PET-OMat-S+D3(BJ) (machine-learned potential) predicts that rubidium bromide (Pm-3m) ((001) biaxial strain, ε = -1%) has an energy relative to the unstrained cell of 0.892 meV/atom and a mean in-plane stress, positive in tension of -0.418 GPa.

SevenNet-0 (machine-learned potential) gives Ir5Co3Al8 (Amm2) ((100) biaxial strain, ε = +2%) an energy relative to the unstrained cell of 4.910 meV/atom and a mean in-plane stress, positive in tension of 3.252 GPa.

GFN1-xTB (tight binding) gives GaB5As6 (Pmm2) (-3% uniaxial strain along [001], other dimensions held) an energy relative to the unstrained cell of 9.601 meV/atom and a uniaxial stress, positive in tension of -7.129 GPa.

PET-OMat-S (machine-learned potential) gives Ga2CO (P3m1) (-1% uniaxial strain along [11-20]) an energy relative to the unstrained cell of 0.789 meV/atom and a uniaxial stress, positive in tension of -2.097 GPa.

MACE-MPA-0 (machine-learned potential) gives TiCrN2 (P2/m) (+3% shear strain between [001] and [010]) an energy relative to the unstrained cell of 2.987 meV/atom and a shear stress of 3.627 GPa.

Stillinger-Weber (force field) gives Cd8SSeTe6 (Pmm2) ((100) biaxial strain, ε = -0.5%) an energy relative to the unstrained cell of 0.430 meV/atom and a mean in-plane stress, positive in tension of -0.418 GPa.

PBEsol gives CaCo2Zn9 (P6/mmm) ((0001) biaxial strain, ε = -3.6%) an energy relative to the unstrained cell of 16.22 meV/atom and a mean in-plane stress, positive in tension of -4.015 GPa.

PET-OMat-S+D3(BJ) (machine-learned potential) gives ordered Zr0.25Ti0.75O2 (C222) (under +3.6% shear between [100] and [010]) an energy relative to the unstrained cell of 1.509 meV/atom and a shear stress of 1.082 GPa.